PBE gives a nanosheet of Bi₂MnTe₄ an electron affinity of 4.1 eV. PBEsol gives AlGa₂NP₂ in P3m1 (on the lattice of In2AlNP2) an elastic constant C11 of 56.96 GPa, an elastic constant C12 of 58.41 GPa, an elastic constant C13 of 7.80 GPa, an elastic constant C33 of 123.3 GPa and an elastic constant C44 of 31.29 GPa. SCAN predicts that In₂TeN in Imma has a density of states within about 0.2 eV of the Fermi level of 0.403 states/eV per atom. LDA predicts that Sb₃B₅N₈ in P3m1 has a density of states within about 0.4 eV of the Fermi level of 0.093 states/eV per atom. PET-OMat-S (machine-learned potential) gives ordered PtNiGe₀.₅Si₁.₅ in Pm a formation energy of -0.5 eV per atom. PBEsol predicts that WTiLi₂O₆ in R3 (at 9 GPa) has a volume of 10 Å³ per atom. SevenNet-l3i5 (machine-learned potential) predicts that ordered In₀.₅Ga₀.₂₅Al₀.₂₅Sb in P-4m2 (remark: without LO-TO splitting) has a highest zone-center phonon of 270 cm⁻¹. MACE-MPA-0 (machine-learned potential) predicts that Ta₃Se₈ in R-3 has a volume of 25 Å³ per atom. BLYP gives ordered W₀.₅Mo₀.₅O₃ in P4mm (+0.8% uniaxial strain along [100]) a volume of 15 Å³ per atom. SCAN gives NbO₂ in Pa-3 a density of states within about 0.4 eV of the Fermi level of 0.793 states/eV per atom. MACE-MPA-0 (machine-learned potential) predicts that SnTiPb₂O₆ in P4mm (remark: without LO-TO splitting) has a highest zone-center phonon of 740 cm⁻¹. GW (G0W0@PBE) gives wurtzite MgO in P6₃mc (+0.8% uniaxial strain along [11-20]) a computed band gap of 5.6 eV. Experimentally, unstrained MgO (Fm-3m) has a band gap of 7.7 eV (approximate).